Calculated properties

[DFT (r2SCAN)] one additional F atom incorporated in an amorphous W36Si14N50 matrix, in one cell, at the most stable site, with nearby atoms Si 1.64, W 2.22, N 2.58 Å away (remark: a most stable site has a host atom moved to another place, and a lower one may have been missed; a learned potential made the glass): fluorine vibrational wavenumber in the fixed host (lowest of three modes) = 243 cm^-1, frozen-host F vibrational frequency ν_2 (second of three in ascending order) = 294 cm^-1, ω_max of the three F vibrational modes in the frozen-host approximation = 608 cm^-1
[rev-vdW-DF2] subsurface interstitial F under the Al-terminated NiAl(100) surface, the most weakly bound atom of an adsorbed layer of 10.6 F atoms/nm² (7 per cell), with the others left on the surface, most stable site up to 2.15 Å deep: ν_min(F) (lowest of 3 modes, fixed host) = 172 cm^-1, wavenumber ν̃ of the second highest of three localised fluorine vibrations in a static lattice = 183 cm^-1, F vib. freq. (fixed host, max. of 3 modes) = 577 cm^-1
[rev-vdW-DF2] barrier-top configuration for F diffusion into tetragonal MoSi2(112) (Si-terminated), the weakest-bound atom of a 9.7 F atoms/nm² adlayer (8 per cell), others kept on the surface, between its most stable site within 2.15 Å below the surface and that 2.15–4.3 Å deep (remark: a whole plane shifted sideways, so it may depend on the slab's size): frozen-host vibration frequency of the fluorine atom for the softer of its two modes transverse to the path = 355 cm^-1, frequency ν of the stiffer of the two F vibrations perpendicular to the diffusion path, host held fixed = 505 cm^-1
[rev-vdW-DF2] subsurface F interstitial in Pd(111), 1.7 F nm⁻², minimum-energy site for 2.15 Å ≤ depth ≤ 4.3 Å (remark: a host atom moved far off its site): ν_min(F) (lowest of 3 modes, fixed host) = 155 cm^-1, wavenumber ν̃ of the second highest of three localised fluorine vibrations in a static lattice = 163 cm^-1, F vib. freq. (fixed host, max. of 3 modes) = 375 cm^-1